compound	case	method	remark	sulfur binding energy (positive when bound, relative to the free atom) for a charge-conserving reaction at q = -1 [eV]	BE w.r.t. free S atom (positive = bound, EF at GaN CB edge) [eV]
an N vacancy with added S near the interface of Si3N4 on the polar faces of GaN	1.4 Å into the GaN from interface 1, the Ga face, (0001), of GaN against Si3N4	HISS	one site in one model; a lower state of another sort isn't counted; not checked against measurements	3.46	4.09